Computed values

Q: What does r2SCAN meta-GGA give for Mg₂Ir₅BeB₂ in P4/mbm?
A: The r2SCAN work of adhesion to Cu(111) is 3.54 J/m2 and the r2SCAN wetting ratio with Cu(111) is 1.128.

Task: estimate the r2SCAN meta-GGA result for Heusler ScAu₂Al (partner: Cu(111), face: (1 1 0)).
Answer: r2SCAN work of adhesion to Cu(111) 2.31 J/m2, r2SCAN wetting ratio with Cu(111) 0.736 and r2SCAN interface energy with Cu(111) 0.46 J/m2